Computed values

[DFT-HSE06] SnPdPtRh [Pmmm], Pt_Sn⁰ defect, 32-atom cell: DOS within ~0.4 eV of EF = 0.708 states/eV per atom
[DFT-r2SCAN] Ba2AgCu [P21/m], (010) surface, 9.3 Å film: DOS within ~0.2 eV of EF = 0.778 states/eV per atom